DFT results

ωB97M-V//r²SCAN+rVV10 run on amorphous HfO2 film surface carrying 6.7 fluorine atoms per nm², reaction Hf(NH3)* + 4 F* → Hf vacancy + HfF4(NH3)(g) at a top Hf atom (originally bonded to 5 F and 1 O), surface area of 1.19 nm² per cell (remark: not checked against measurements; a state may be metastable; one patch of a glass that a learned potential made; the surface is metastable, as it has a lower form) finished: desorption energy of the etch product = 4.85 eV
HSE06-D3(BJ)//r²SCAN+rVV10 run on amorphous AlF3, reaction Al* + 3 F* → Al vacancy + AlF3(g) at a top Al atom (originally bonded to 5 F), 1.39 nm² cell (remark: not checked against measurements; one site of one small amorphous model) finished: desorption energy of the etch product = 3.93 eV
HSE06-D3(BJ)//r²SCAN+rVV10 run on β-ZrF4(100) with one additional formula unit of ZrF4, reaction Zr(PMe3)2* + 4 F* → ZrF4(PMe3)2(g) at the added Zr atom (originally bonded to 6 F), surface area of 1.54 nm² per cell (remark: not checked against measurements; a state may be metastable) finished: desorption energy of the etch product = 2.77 eV
ωB97M-V//r²SCAN+rVV10 run on bare α-Al2O3(0001), reaction AlCl3(CO)2* + 3 H* (on O) → Al vacancy holding 3 H + AlCl3(CO)2(g) at a top Al atom (originally bonded to 3 O), 1.37 nm² cell (remark: not checked against measurements; a state may be metastable; the last uptake includes an O atom's return to its site) finished: desorption energy of the etch product = 2.46 eV
RPBE//r²SCAN+rVV10 run on clean In2O3(111) slab with the bixbyite structure, reaction In(CF3COO)3* + 3 H* (on O) → In vacancy holding 3 H + In(CF3COO)3(g) at a top In atom (originally bonded to 5 O), surface area of 1.78 nm² per cell (remark: not checked against measurements; a state may be metastable) finished: desorption energy of the etch product = 1.20 eV
RPBE//r²SCAN+rVV10 run on ZrF4 (β polymorph), (100) surface, reaction Zr(CF3COO)4* → Zr vacancy + Zr(CF3COO)4(g) at a top Zr atom (originally bonded to 6 F), surface area of 1.54 nm² per cell (remark: not checked against measurements; a state may be metastable) finished: desorption energy of the etch product = -0.81 eV
RPBE//r²SCAN+rVV10 run on HfF4(100), reaction Hf(hfac)* + 3 F* → Hf vacancy + HfF3(hfac)(g) at a top Hf atom (originally bonded to 6 F), 1.52 nm² cell (remark: not checked against measurements) finished: desorption energy of the etch product = 0.45 eV
r²SCAN+rVV10 run on NiCl2(10-14) surface, reaction Ni(OiPr)* + Cl* → Ni vacancy + NiCl(OiPr)(g) at a top Ni atom (originally bonded to 5 Cl), surface area of 1.44 nm² per cell (remark: not checked against measurements) finished: desorption energy of the etch product = 3.51 eV
RPBE//r²SCAN+rVV10 run on Co(0001) with a single adatom, reaction CoCl2(CO)2* → CoCl2(CO)2(g) at the added Co atom (originally bonded to 3 Co), surface area of 1.31 nm² per cell (remark: not checked against measurements; a state may be metastable; another spin state is close in energy) finished: desorption energy of the etch product = 1.98 eV
RPBE//r²SCAN+rVV10 run on MgF2(110) surface, reaction MgI* + F* → Mg vacancy + MgFI(g) at a top Mg atom (originally bonded to 5 F), surface area of 1.58 nm² per cell (remark: not checked against measurements) finished: desorption energy of the etch product = 3.29 eV
HSE06-D3(BJ)//r²SCAN+rVV10 run on LaCl3(10-10) surface, reaction La(acac)3* → La vacancy + La(acac)3(g) at a top La atom (originally bonded to 8 Cl), surface area of 1.96 nm² per cell (remark: not checked against measurements) finished: desorption energy of the etch product = 4.48 eV
RPBE//r²SCAN+rVV10 run on CaF2(111) surface, reaction Ca(CH3)2* → Ca vacancy + Ca(CH3)2(g) at a top Ca atom (originally bonded to 7 F), surface area of 1.52 nm² per cell (remark: not checked against measurements) finished: desorption energy of the etch product = 3.67 eV
rev-vdW-DF2//r²SCAN+rVV10 run on ZnF2(110) surface, reaction Zn(acac)2* → Zn vacancy + Zn(acac)2(g) at a top Zn atom (originally bonded to 5 F), surface area of 1.65 nm² per cell (remark: not checked against measurements; a state may be metastable; crowded by its periodic images) finished: desorption energy of the etch product = 2.08 eV
RPBE//r²SCAN+rVV10 run on fivefold-coordinated site on ScF3(100), reaction Sc(CO)2* + 3 F* → Sc vacancy + ScF3(CO)2(g) at a top Sc atom (originally bonded to 5 F), surface area of 1.62 nm² per cell (remark: not checked against measurements; a state may be metastable; the vacancy's form may be peculiar to r2SCAN+rVV10) finished: desorption energy of the etch product = 2.76 eV
RPBE//r²SCAN+rVV10 run on bare wurtzite ZnO(10-10), reaction Zn(SCH3)2* + 2 H* (on O) → Zn vacancy holding 2 H + Zn(SCH3)2(g) at a top Zn atom (originally bonded to 3 O), 1.34 nm² cell (remark: not checked against measurements; a state may be metastable) finished: desorption energy of the etch product = 1.80 eV
HSE06-D3(BJ)//r²SCAN+rVV10 run on InF3(01-12) surface, reaction InBr* + 2 F* → In vacancy + InF2Br(g) at a top In atom (originally bonded to 6 F), surface area of 1.17 nm² per cell (remark: not checked against measurements) finished: desorption energy of the etch product = 4.55 eV